Computed values

We ran r²SCAN+rVV10 on Hg3MnS4 (Pmn21) and found that its average volume per atom is 24.5 A^3/atom. We ran r2SCAN meta-GGA on monoclinic Li2SeO4·H2O (P2_1) and found that its avg. Bader vol. (Li) is 3.1 Å3, its avg. Bader vol. (H) is 2.2 Å3, its avg. Bader vol. (Se) is 8.2 Å3 and its avg. Bader vol. (O) is 18.5 Å3. We ran r2SCAN meta-GGA on cubic AgLa2Ru (Fm-3m) and found that its interband contribution to ε2 at 0.5 eV is 19, its interband contribution to ε2 at 0.75 eV is 29, its interband contribution to ε2 at 1 eV is 48, its interband contribution to ε2 at 1.25 eV is 24, its interband contribution to ε2 at 1.5 eV is 21 and its interband contribution to ε2 at 2 eV is 21. We ran r2SCAN meta-GGA on HfTi3 (Pmmn) and found that its shear modulus G is 53.1 GPa, its E is 138 GPa, its Poisson coefficient is 0.30, its density is 7.20 g/cm3, its hydrostatic bulk modulus is 114 GPa and its universal anisotropy factor AU is 0.02.